1. BaLu2O4 (barium lutetium oxide) (Cmcm, No. 63): DD-r2SCANH with spin-orbit coupling excess of the least direct gap over the band gap by DD-r2SCANH 0.00 eV
2. MnBe4N4Cl (I-4, No. 82): r2SCAN+rVV10 magnetic moment 0.20 μB/atom